Calculated properties

At the r2SCAN level, Sr3LaZn4 [P4/mmm] shows a shortest La–Zn distance of 3.23 angstrom and a shortest Sr–Zn distance of 3.33 angstrom.
At the r²SCAN+U level, orthorhombic Mn1 O3 Zn1 [Pnma] shows a shortest Mn–O distance of 1.87 angstrom and a shortest Zn–O distance of 1.88 angstrom.
At the r²SCAN+rVV10 level, tetragonal Ba1 La1 Sb1 [I4/mmm] shows a shortest La–Sb distance of 3.43 angstrom and a shortest Ba–Sb distance of 3.61 angstrom.
According to r2SCAN, monoclinic ordered Y₃Mg₁.₅Zn₀.₅ [P2₁/m] has a shortest Y–Zn distance of 2.98 angstrom and a shortest Y–Mg distance of 3.17 angstrom.
According to r2SCAN, Ca2IrAu [P4/mmm] has a shortest Ca–Ir distance of 2.94 angstrom and a shortest Ca–Au distance of 3.13 angstrom.
According to r²SCAN+U, trigonal Ca1 O6 Pu1 Sc1 [P3̄1c] has a shortest Pu–O distance of 2.00 angstrom, a shortest Sc–O distance of 2.11 angstrom and a shortest Ca–O distance of 2.40 angstrom.
According to r²SCAN+U, monoclinic Fe2 Mg1 Mn2 O16 P4 [Pm] has a shortest P–O distance of 1.50 angstrom, a shortest Fe–O distance of 1.92 angstrom, a shortest Mn–O distance of 1.94 angstrom and a shortest Mg–O distance of 1.95 angstrom.
According to r²SCAN+U, tetragonal Ag1 F4 Mn1 [I4₁md] has a shortest Mn–F distance of 1.84 angstrom and a shortest Ag–F distance of 2.27 angstrom.
At the r²SCAN+rVV10 level, monoclinic As3 I7 S1 [Cm] shows a shortest As–S distance of 2.36 angstrom and a shortest As–I distance of 2.66 angstrom.
At the r²SCAN+rVV10 level, monoclinic Bi1 La4 P1 S2 [P2/m] shows a shortest La–S distance of 2.94 angstrom, a shortest La–P distance of 3.02 angstrom and a shortest La–Bi distance of 3.16 angstrom.
According to r2SCAN, monoclinic Fe3 P8 Pt1 [P2/m] has a shortest Fe–P distance of 2.19 angstrom, a shortest P–P distance of 2.21 angstrom and a shortest Pt–P distance of 2.40 angstrom.
At the r²SCAN+rVV10 level, trigonal Cl6 K1 Mg1 Y1 [P3̄1c] shows a shortest Mg–Cl distance of 2.51 angstrom, a shortest Y–Cl distance of 2.64 angstrom and a shortest K–Cl distance of 3.08 angstrom.